monoclinic Ca₄PBr₅ (space group C2/m, No. 12), Ge on the P site (Ge_P), substitution level 1/4; BLYP+D3; calculated gap between the highest occupied and lowest unoccupied levels: 0.289 eV
trigonal HgZn₂SSe₂ (space group P3m1, No. 156), neutral S-on-Se antisite defect (S_Se) (next to 3 Hg and 1 Zn), calculated in a cell of 24 atoms; DD-r2SCANH+SOC; calculated largest gap near EF: 1.226 eV; calculated gap between the highest occupied and lowest unoccupied levels: 1.226 eV
cubic AgS₂ (001) (space group Pa3̄, No. 205), 15.3 Å thick; vdW-DF-cx; N(E) within ~0.2 eV of EF: 0.486 states/eV per atom
RhPt5 (space group P4/mmm), (110) surface, 5.8 Å film; r2SCAN+SOC; N(E) within ~0.2 eV of EF: 1.532 states/eV per atom
tetragonal ordered Mg₀.₅Hg₀.₅Te (space group P4̄m2, No. 115), neutral vacant Te site (Va_Te), calculated in a cell of 32 atoms; DSH; calculated largest gap near EF: 1.856 eV; calculated gap between the highest occupied and lowest unoccupied levels: 1.856 eV
monoclinic Hf₂ZrSnS₈ (space group C2/m, No. 12), isolated sheet, layer count 2; rVV10; IP: 6.68 eV
face-centered cubic Rh; DFT (LDA); N(E) within ~0.4 eV of EF: 1.410 states/eV per atom
LaGaTeS (space group Pm); PET-MAD-S 1.6+D3(BJ) (machine-learned potential); V/N: 26.3 Å³/atom
monoclinic Mg₂ZnN₂ (100) (space group C2/m, No. 12), 9.3 Å thick; BEEF-vdW (remark: doubtful: it includes the strain energy of another functional's geometry); surface energy per unit area: 1.01 J/m^2
Cu3PS4 (space group Pmn21), I substituting for S (site 2 of 3), 6.25% I; DFT (r2SCAN); total spin moment ms of the cell: 1 μB; largest on-site spin moment: 0.203 μB
Cu5AlP (space group P4/mmm), Te substituting for P, 1 in 4; DFT (r2SCAN); N(E) within ~0.4 eV of EF: 0.309 states/eV per atom
monoclinic Cd₃Hg₂S₃Se₂ (space group C2, No. 5); DFT-PBEsol; V/N: 26.3 Å³/atom